Computed values

Formula, Space group, Case, Functional, Remark, Result
gaseous ZrCp(NMe2)3, -, name: (cyclopentadienyl)tris(dimethylamido)zirconium, ωB97X-D3(BJ), -, smallest N–Zr–N bond angle 104 degrees; maximum N–Zr–N valence angle 105 degrees
"magnesium- and tantalum-codoped wurtzite AlN, with 4.17% and 2.08% of cation sites occupied, respectively", -, "0 GPa, Al45Mg2TaN48 quasirandom supercell, single configuration", HSE06, the same calculation in r2SCAN+rVV10 missed its lab check, thickness-mode electromechanical coupling coefficient kt² 8.3 %
β-Si3N4(0001) with 6.0 NH2/nm² and 6.0 NH/nm², -, "band of the Mo-N stretch of N bonded to Mo and Si (mixed with the Si-N stretch of N bonded to Mo and Si; one mode per cell) at the reacting site after the step N-MoCl4* + NH3 → N-MoCl3(NH2)* + HCl (earlier: MoCl5 binds at N-H and loses Cl as HCl; one surface proton had also moved), 1.5 nm² supercell", r²SCAN+rVV10, not checked against measurements; the product may have lower forms, "integrated IR absorption intensity per cell, polarised along the surface normal 260 km/mol"
hydroxylated (-111) face of monoclinic-phase HfO2 bearing 2.3 terminal and 2.3 bridging OH groups per square nanometer, -, "N atom (in C6H17HfN2; bonded to 2 C and Hf) of the adsorbed product of the step O-Hf(NEtMe)3* → O-HfH(NEtMe)2* + MeN=CHMe (earlier: Hf(NEtMe)4 binds at O-H and loses NEtMe as HNEtMe), θ = 0.76 nm⁻²", r²SCAN ΔSCF on r²SCAN+rVV10 geometries, not checked against measurements; the product may have lower forms, N 1s core-electron binding energy (CEBE) relative to that of N with 2 C and one Hf as bonded neighbors in the free TEMAH molecule -0.25 eV; initial-state contribution to the N 1s core-level shift relative to N bonded to 2 C and Hf in gas-phase Hf(NEtMe)4 0.55 eV; final-state contribution to the N 1s core-level shift relative to N bonded to 2 C and Hf in gas-phase Hf(NEtMe)4 -0.80 eV
Si3Ge (P-4m2) with B on 2.08% of the Ge sites (2.5×10²⁰ cm⁻³), -, "ordered alloy, periodic array of neutral dopants, at the undoped r2SCAN lattice, no spin-orbit coupling", LAK on r²SCAN geometries, not checked against measurements, "VBM shift upon doping, with host-core alignment 0.028 eV; retained spectral weight at the valence band maximum (VBM) 99 %; atom-projected weight of B at the valence band edge E_V 0.9 %; E_C(doped) − E_C(undoped) with the host cores aligned 0.025 eV; CBM spectral weight 99 %; B character of the CBM 0.2 %"
Si–O bond cleavage in Si(OH)F2-OSiH3 (a cluster model of SiO2) by HCl in aqueous solution, -, "3 additional explicit water molecules, 1 M preassociated etchant, associative pathway", PBE0-D3(BJ)/SMD//B3LYP-D4, this method missed its lab check, "ΔG of the reactant complex vs. separated reactants (25 °C) 14.7 kJ/mol; Gibbs free energy of the first transition state (Si-Cl bond formation) relative to the separated reactants at 25 °C 52.6 kJ/mol; relative Gibbs energy of the intermediate adduct (25 °C, separated reactants taken as zero) 48.6 kJ/mol; G(TS2) − G(separated reactants) for Si–O bond breaking with H transfer at 25 °C 89.3 kJ/mol; Gibbs free energy of the product complex relative to the separated reactants at 25 °C 55.1 kJ/mol"
silicon monovacancy near the interface of HfO2 with the (001) face of silicon, -, "interface 1: upper (001) face of Si next to HfO2, distance into Si: 3.1 Å, site coordination: 4 Si", HSE06, one site in one model; includes a wider rearrangement of the stack; this method missed its lab check, effective correlation energy U_eff at charge state -1 -0.29 eV
"Sn(NEtMe)4 adsorbed on hydroxylated α-Al2O3(0001), with 15.3 bridging OH per nm²", -, 0.73 intact molecules per nm², ωB97M-V//r²SCAN+rVV10, not checked against measurements, binding energy to the surface (negative if bound) -1.20 eV
bare NiSi(010) slab cut from the Pnma cell with b as its shortest edge, -, "reaction Ru(tmm)(CO)3 → Ru(tmm)(CO)2* + CO* (Ru(tmm)(CO)3 = tricarbonyl(trimethylenemethane)ruthenium) at a full inhibitor layer of aniline (bound by aniline → C6H6N* + H*; 2.7 per nm²), less one molecule per cell,, 1.13 nm² surface unit cell", rev-vdW-DF2//r²SCAN+rVV10, not checked against measurements; other bonds change too; the slab has a lower form; the top may be a constrained point on the way into the layer, "ΔE‡ relative to the separated reactants 0.19 eV; inhibitor-induced shift in transition-state energy (inhibited minus uninhibited surface, each at its best site) 1.34 eV"
InGaZnO4 (R3m) with Sn on 25% of the Ga sites (3.1×10²¹ cm⁻³), -, "crystal with Ga and Zn in separate layers, periodic array of neutral dopants, at the undoped r2SCAN lattice, no spin-orbit coupling", LAK on r²SCAN geometries, not checked against measurements, "VBM shift upon doping, with host-core alignment -0.085 eV; retained spectral weight at the valence band maximum (VBM) 96 %; atom-projected weight of Sn at the valence band edge E_V 0.2 %; E_C(doped) − E_C(undoped) with the host cores aligned -0.350 eV; CBM spectral weight 97 %; Sn character of the CBM 10 %"
"Sc-substituted GaN in the layered hexagonal phase, kept flat, with Sc at 41.7% cation-site occupancy", -, "in-plane lattice fixed to that of wurtzite (0001) at 0% biaxial strain, one Ga28Sc20N48 special quasirandom structure", r²SCAN+rVV10, not checked against measurements, a-axis lattice parameter 3.333 angstrom; lattice parameter c 4.775 angstrom
rutile TiO2, P42/mnm, "interstitial As, in the growth that favours it most, with chemical potentials relative to the elements of 0 eV for As", r²SCAN with HSE06 band edges, a lower state may be missing; an unsure finite-size correction; not checked against measurements, formation energy in the +5 charge state with the Fermi level at the valence band maximum -9.50 eV; E_form (E_F at midgap) -1.06 eV
Si36N22C28H54 model of a-SiCN:H at 39 at% H, -, "reaction Si-CH3 + HF → Si-F + CH4 of one molecule with one Si-CH3 bond, scissile bond of 1.86 Å chosen to give a low-energy transition structure, attacked Si center bearing 2 N and 2 C, departing C bearing 3 H and 1 Si, angled 110°, 111° and 112° from that bond", r²SCAN+rVV10, the glass is a bond-switching model, "ZPE correction to the energy of the unreacted molecule next to the bond (relative to the free gas and bare glass) 0.05 eV; ZPE(TS) − ZPE(free gas) − ZPE(empty glass) -0.01 eV; zero-point vibrational energy correction to ΔE_rxn (from the separated molecule and glass, by-product taken out to the gas phase) 0.04 eV"
CH2NH* → CH2* + NH* on Mo(321), -, -, optB88-vdW//rev-vdW-DF2, not checked against measurements, "reaction energy relative to isolated adsorbed species, without coadsorbate interactions -0.76 eV"
reaction of HF with Si(OH)(AsH2)(SiH3)2 in water to give SiF(OH)(AsH2)(SiH3) and SiH4, -, "undissociated solutes at 1 mol L⁻¹ in pure water, no explicit solvent molecules", r²SCAN-D4/SMD//B3LYP-D4, checked against only a few measurements; the continuum hydrates HF too weakly, free-energy change ΔG from reactants to products at 25 °C -134.1 kJ/mol
bare W(110) slab, -, "C atom (bonded to 3 H and O) of intact adsorbed MeOH, θ = 0.88 nm⁻²", r²SCAN+rVV10, -, "bond length d(C-H) 1.09 angstrom; bond length d(C-O) 1.45 angstrom; height along the surface normal, measured from the adsorbate-free slab's topmost heavy atom 3.3 angstrom"
β-Ga2O3, C2/m, "carbon-gallium pair (C(O)–Ga(i)), defect charge +3, 4-fold Ga site (Ga–O 1.84–1.87 Å) and 3-fold O site (O–Ga 1.84–1.94 Å)", r2SCAN, such values missed their lab check, "initial-state O 1s BE shift vs. pristine bulk (one atom at 3.5 Å from the defect center, lower-valued of 2 distinct environments there) 0.52 eV; initial-state chemical shift of the oxygen 1s binding energy, referenced to the perfect lattice, for the atom with the higher value of 2 distinct kinds lying 3.5 Å from the centre of the defect 1.69 eV; O 1s XPS binding energy shift from the pristine host (initial-state approximation, one atom 4.4 Å away from the defect center) 0.66 eV"
Si, -, "yttrium in an interstitial position (Y(i)), charge +2, spin 1/2, about C3v symmetry, nucleus: Si with 4 Si at 2.33 to 2.54 Å and 1 Y at 2.87 Å, 2.87 Å from the atom with the most spin, mean of 3 alike", r²SCAN on HSE06 geometries, -, integrated spin magnetization in the atom's Voronoi volume 0.078 electrons
the aqueous reaction HOCl + SiH2(SiH3)2 → HCl + SiH2(SiH3)(OSiH3), -, "undissociated molecules at 1 mol/L in pure water, no explicit solvent", LC-ωPBE-D3(BJ)/SMD//B3LYP-D4, checked against only a few measurements, free-energy change ΔG from reactants to products at 25 °C -398.3 kJ/mol
HfCl4 adsorbed on bare rutile GeO2(110), -, "coverage 0.93 per nm², intact", r²SCAN+rVV10, -, shortest bond from adsorbate Cl to surface Ge 2.36 angstrom; shortest bond from adsorbate Hf to surface O 2.13 angstrom; maximum change in Hf–Cl bond length upon adsorption 0.326 angstrom
RhO(acac) on Rh(111), -, acac: acetylacetonate, rev-vdW-DF2, -, nearest-neighbour distance from adsorbate Rh to surface Rh 2.53 angstrom; shortest C–Rh bond length between adsorbate and surface 2.23 angstrom; shortest O–Rh bond length between adsorbate and surface 2.02 angstrom; longest C–C bond in the adsorbed species 1.50 angstrom; d_max(Rh-O) within the adsorbate 2.08 angstrom; d_max(C-O) within the adsorbate 1.27 angstrom
"cubic SiC (3C, F-43m) with 6.25% of the carbon atoms replaced by arsenic (3.0×10²¹ cm⁻³)", -, "neutral dopants in a periodic supercell, undoped r2SCAN lattice parameters, without SOC", r2SCAN, not checked against measurements, cell volume times rms matrix element of the dopant potential between conduction states separated by 1.44 Å⁻¹ and lying 0.00 eV from the band edge 94 eV Å³
C16 CuAl2, -, substitutional tantalum on the copper site (Ta(Cu)), r2SCAN, not checked against measurements, lowest principal value of the force dipole tensor (positive when it dilates the crystal) 10.0 eV; intermediate eigenvalue of the elastic dipole tensor (positive for lattice expansion) 10.0 eV; maximum eigenvalue of the elastic dipole tensor P_ij (positive = expansive) 11.8 eV
adsorbate-free Cu(100) surface, -, "ordered monolayer of the carboxylic acid C3H6O2 (R-COOH → RCOO* + ½ H2, R = ethyl)", BEEF-vdW on rev-vdW-DF2 geometries, this kind of calculation missed its lab check, "optimal packing density among 3.94, 4.51 and 5.26 (lowest energy per molecule) 4.51 molecules/nm²"